A nanosheet of trigonal InGaS$_2$ [P$\bar{3}$m1] (1 monolayer) was studied in PBE0@PBE, where its calculated smallest valence-to-conduction band gap at the same k-point equals 3.672 eV.
NaLiCl2 [R-3m] was studied in HSE06@PBE, where its calculated smallest valence-to-conduction band gap at the same k-point equals 6.946 eV.
The (11$\bar{2}$0) surface of rhombohedral InGaNSb [R3m] (7.8 Å thick film) was studied in PW91 (remark: doubtful: the gap is so narrow that the bands may be crossed or inverted), where its calculated smallest valence-to-conduction band gap at the same k-point equals 0.368 eV.
Within MS2, the (001) surface of monoclinic Ga$_2$Al$_2$GeO$_8$ [C2/m] (22.9 Å thick film) is found to have a calculated smallest valence-to-conduction band gap at the same k-point of 1.819 eV.